Simulation summary

Task: estimate the GFN1-xTB (tight binding) result for Al4P3Sb (space group I-42m).
Answer: volume 22.0 Å³ per atom